Computed values

[r²SCANh] BiPt2Sc2Sb [P-4m2] (remark: doubtful: it includes the strain energy of another functional's geometry): alloy formation enthalpy from the F-43m parent compounds ScPtSb and ScPtBi = 1.918 meV/atom